Simulation summary

ωB97M-V//ωB97X-D3(BJ) predicts that the gas-phase dissociation tmeda⁺ → (CH3)2NCH2CH2 + NMe2⁺ (parent molecule: tetramethylethylenediamine) (remark: not checked against measurements; a ground state's spin is unsure; the ion is taken intact, though it has a lower isomer) has an energy of dissociation at 0 K of 4.90 eV.

LAK ΔSCF on r2SCAN geometries predicts that an O atom (of a hydroxyl; neighbours In at 2.23 Å (which has 6 O), In at 2.32 Å (6 O), In at 2.33 Å (6 O); H at 0.970 Å; 0.97 Å from the defect) at interstitial H (charge +1; as a hydroxyl; nearest metals In at 2.5 Å, In at 2.6 Å, In at 2.7 Å, In at 2.8 Å and In at 3.0 Å) in amorphous In2O3 (remark: a learned potential made the glass; without the cell's charged background, about 0.2 eV higher per unit of positive charge) has an O 1s core-level binding energy shift relative to the O average in the defect-free film of 2.06 eV.

r2SCAN with HSE06 band edges predicts that a substitutional copper impurity at the tantalum site in Ta₃N₅ in Cmcm (8f position, 6-fold N coordination at mean distance 2.09 Å, μi set to the elemental phases) (remark: not checked against measurements) has a defect formation energy with EF halfway between the VBM and CBM of 7.69 eV and a thermodynamically stable charge state at EF = E_VBM + Eg/2 of 2 e.

harmonic transition-state theory on optB88-vdW//rev-vdW-DF2 gives the CH₃CH₂OH* + F* → CH₃CH₂O* + HF* step on the (110) surface of Mo (remark: the same calculation in rev-vdW-DF2 missed its lab check on barriers; a lower minimum lies just before the saddle) a log₁₀(k1/s⁻¹), forward step, per site with θ = 1 for each adsorbed reactant, T = 200 °C of 9.2, a log₁₀(k1/s⁻¹), forward step, per site with θ = 1 for each adsorbed reactant, T = 300 °C of 9.9 and a log₁₀(k1/s⁻¹), forward step, per site with θ = 1 for each adsorbed reactant, T = 400 °C of 10.4.